Computed values

crystal; system; theory; remark; ΔEB(Ta 4f) relative to TaF₅ vapor (solid referred to the Fermi level, vapor to the vacuum level) [eV]; Ta 4f core-electron binding energy (CEBE) minus its mean inside the electrode without the defect [eV]; Ta 4f ΔBE (initial-state part, ref. mean BE inside the electrode without the defect) [eV]; screening contribution to the Ta 4f binding-energy shift, referenced to the average inside the electrode of the defect-free stack [eV]
monoclinic HfO2(001) between TaN(001) electrodes; "Ta atom (bonded to 2 O at 2.07 to 2.11 Å, 4 N at 2.12 to 2.52 Å and 1 Ta at 2.78 Å; bonded to the added O; in the electrode's outer plane) at O on N's site (in the electrode's outer plane) in a stack"; PBEsol ΔSCF on r2SCAN geometries; "atoms' shifts narrowly missed their lab check; one small model of the interface; the stack has a lower, rebuilt form"; -10.96; 0.54; 0.60; -0.06